First-principles data

When the gas-phase reaction WF5(NHMe) → WF5 + NHMe is calculated with PBE0-D3(BJ) (remark: not checked against measurements), the bond dissociation enthalpy at 298 K is 312.6 kJ/mol and the reaction entropy at 298 K and 1 bar is 199 J/(mol K).
We ran PBE0-D3(BJ) on the gas-phase reaction TiCp2I2 → TiCp2I + I and found that its bond dissociation enthalpy at 298 K is 170.1 kJ/mol and its reaction entropy at 298 K and 1 bar is 149 J/(mol K).
When the gas-phase reaction Ge(dmap)2 → Ge(dmap) + dmap (dmap: 1-dimethylamino-2-propoxo) is calculated with ωB97M-V//PBE0-D3(BJ) (remark: not checked against measurements), the bond dissociation enthalpy at 298 K is 404.8 kJ/mol, the Gibbs energy of reaction at 298 K and 1 bar is 337 kJ/mol, the Gibbs energy of reaction at 500 K and 1 bar is 290 kJ/mol and the Gibbs energy of reaction at 700 K and 1 bar is 243 kJ/mol.
When the gas-phase reaction CuF → Cu + F is calculated with PBE0-D3(BJ), the bond dissociation enthalpy at 298 K is 387.5 kJ/mol and the reaction entropy at 298 K and 1 bar is 99 J/(mol K).
We ran ωB97M-V//PBE0-D3(BJ) on the gas-phase reaction Pd(PMe3)4 → Pd(PMe3)3 + PMe3 (remark: not checked against measurements) and found that its bond dissociation enthalpy at 298 K is 82.0 kJ/mol, its Gibbs energy of reaction at 298 K and 1 bar is 19 kJ/mol, its Gibbs energy of reaction at 500 K and 1 bar is -26 kJ/mol and its Gibbs energy of reaction at 700 K and 1 bar is -70 kJ/mol.
We ran ωB97M(2)//PBE0-D3(BJ) on the gas-phase reaction Hf(SMe)4 → Hf(SMe)3 + SMe (remark: not checked against measurements) and found that its bond dissociation enthalpy at 298 K is 388.7 kJ/mol.
We ran ωB97M(2)//PBE0-D3(BJ) on the gas-phase reaction SnHEt3 → SnHEt2 + Et and found that its bond dissociation enthalpy at 298 K is 275.9 kJ/mol.
When the gas-phase reaction GeH3(NMe2) → GeH2(NMe2) + H is calculated with CCSD(T)//PBE0-D3(BJ), the bond dissociation enthalpy at 298 K is 337.7 kJ/mol.
When the gas-phase reaction IrI3 → IrI2 + I is calculated with r2SCAN-D4//PBE0-D3(BJ) (remark: not checked against measurements; a ground state's spin is unsure; spin-orbit coupling is treated only roughly), the bond dissociation enthalpy at 298 K is 180.7 kJ/mol.
When the gas-phase reaction SiCl3(acac) → SiCl3 + acac (acac: acetylacetonato) is calculated with r2SCAN-D4//PBE0-D3(BJ) (remark: not checked against measurements), the bond dissociation enthalpy at 298 K is 382.2 kJ/mol.
We ran CCSD(T)//PBE0-D3(BJ) on the gas-phase reaction Mg(acac)2(OH2) → Mg(acac)2 + H2O (acac: acetylacetonato) (remark: not checked against measurements) and found that its bond dissociation enthalpy at 298 K is 40.5 kJ/mol.
We ran r2SCAN-D4//PBE0-D3(BJ) on the gas-phase reaction Li(EtCp) → Li + EtCp (remark: not checked against measurements) and found that its bond dissociation enthalpy at 298 K is 324.6 kJ/mol.